formula; system; method; remark; result
(110) face of silicon with one hydrogen atom chemisorbed on every outermost atom; reaction Si-H* + AlMe3 → Si-AlMe2* + CH4 (ligand exchange on a hydrogen-ended surface), simulation box cross-sectional area: 1.25 nm2; HSE06-D3(BJ)//r²SCAN+rVV10; not checked against measurements; "pre-reaction adsorption energy (negative = energetically favorable) -0.55 eV; reaction energy from separated reactants to separated products -0.80 eV; ΔE_rxn from separated reactants to products still adsorbed on the surface -0.96 eV; E_des of the gas-phase product 0.16 eV"
amorphous SiO2 with 4.1 OH per nm²; "reaction (O)2Si(OEt)2* + H2O → (O)2Si(OH)(OEt)* + EtOH (co-reactant's ligand exchange; following O-H* + Si(OEt)4 → O-Si(OEt)3* + EtOH and then O-H* + O-Si(OEt)3* → (O)2Si(OEt)2* + EtOH; the grafted Si is bonded to two O of the surface), 1.45 nm² cell"; HSE06-D3(BJ)//r²SCAN+rVV10; "not checked against measurements; one patch of a glass that a learned potential made"; "pre-reaction adsorption energy (negative = energetically favorable) -0.47 eV; reaction energy from separated reactants to separated products 0.25 eV; net energy change from isolated reactants to isolated products at the most favorable site examined 0.01 eV; ΔE_rxn from separated reactants to products still adsorbed on the surface -0.47 eV; E_des of the gas-phase product 0.72 eV"
Ge(111) with every top Ge atom bearing a single F; "etch step (*Ge)GeF3 + Br2(g) → *GeBr + GeBrF3(g) (Br2 breaking the last Ge-Ge back bond; once the site has reacted with 2 F2), periodic surface cell, 1.25 nm² in area"; HSE06-D3(BJ)//r²SCAN+rVV10; "not checked against measurements; an adsorbed atom starts beneath the surface"; "adsorption energy of the reactant in the initial state, negative when bound -0.27 eV; reaction energy from the separated reactants to the separated products -1.78 eV"